Calculated properties

CH3Cl [Cmc21, #36], at 1.5 GPa | HSE06+BSE | Eb (lowest direct exciton): 2.436 eV | energy of the first bright exciton: 6.385 eV | refractive index at 589 nm including excitonic effects: 1.739
scandium dioxide [C2/m, #12], +2.4% biaxial strain in the (001) plane | HSE06+BSE | Eb (lowest direct exciton): 0.741 eV | energy of the first bright exciton: 4.577 eV | refractive index at 589 nm including excitonic effects: 2.210
La2 Mo1 O6 [I-42m, #121], at 6 GPa | HSE06+BSE (remark: doubtful) | Eb (lowest direct exciton): 1.198 eV
Lu2NbVO8 [C2], at 4.5 GPa | HSE06+BSE (remark: doubtful) | Eb (lowest direct exciton): 0.737 eV
Bi1 F6 In1 [R-3, #148] | HSE06+BSE | Eb (lowest direct exciton): 1.089 eV | energy of the first bright exciton: 4.872 eV | refractive index at 589 nm including excitonic effects: 1.755
trifluoroiodomethane [Cmc21, #36] | HSE06+BSE | Eb (lowest direct exciton): 2.447 eV | energy of the first bright exciton: 3.782 eV
potassium cyanide [Cc, #9] | HSE06+BSE | Eb (lowest direct exciton): 3.107 eV | energy of the first bright exciton: 4.007 eV | reflectance at 589 nm: 5.025 % | refractive index n (λ = 589 nm): 1.578; vs experiment: KCN (cubic, Fm-3m): refractive index = 1.41 (at 589 nm)
C6H5N3OS [P21, #4] | HSE06+BSE | Eb (lowest direct exciton): 2.440 eV | energy of the first bright exciton: 2.525 eV
calcium carbonate [R32, #155] | HSE06+BSE | Eb (lowest direct exciton): 3.307 eV | energy of the first bright exciton: 5.702 eV | refractive index at 589 nm including excitonic effects: 1.716; vs experiment: CaCO3 (calcite): refractive index = 1.658 (at 589 nm, one index of a birefringent crystal)
strontium metatantalate [P-31m, #162], +2.4% biaxial strain in the (10-10) plane, other dimensions held | HSE06+BSE | Eb (lowest direct exciton): 1.199 eV | energy of the first bright exciton: 4.868 eV | refractive index at 589 nm including excitonic effects: 2.080
Kr [P63/mmc] | G0W0+BSE | Eb (lowest direct exciton): 2.061 eV | energy of the first bright exciton: 9.750 eV | energy at which optical absorption first reaches 10 per micrometre: 9.508 eV | reflectance at 589 nm: 2.398 % | refractive index n (λ = 589 nm): 1.367 | refractive index n (λ = 193 nm): 1.461; vs experiment: Kr (fcc, Fm-3m): exciton binding energy = 1.53 eV (Wannier series Rydberg from n>1 states; n=1 exciton deviates, exciton series spectra); Kr (solid, Fm-3m): refractive index = 1.346 (at 546.1 nm, solid at the triple point)
ScTiTaO6 [P-31c] | HSE06+BSE | Eb (lowest direct exciton): 0.635 eV | energy of the first bright exciton: 4.203 eV | refractive index at 589 nm including excitonic effects: 2.421
Br3 F1 [Cmc21, #36], at 6 GPa | HSE06+BSE | Eb (lowest direct exciton): 0.788 eV
CSe2 [Pa-3], at 1.5 GPa | HSE06+BSE | Eb (lowest direct exciton): 1.169 eV | energy of the first bright exciton: 2.056 eV
ordered LaTa0.5Nb0.5O4 [P2, #3], +0.75% shear strain between [100] and [010] | G0W0+BSE (remark: doubtful) | Eb (lowest direct exciton): 0.940 eV | refractive index at 589 nm including excitonic effects: 2.171
pyrochlore Lu2Pt2O7 | HSE06+BSE (remark: doubtful) | Eb (lowest direct exciton): 0.986 eV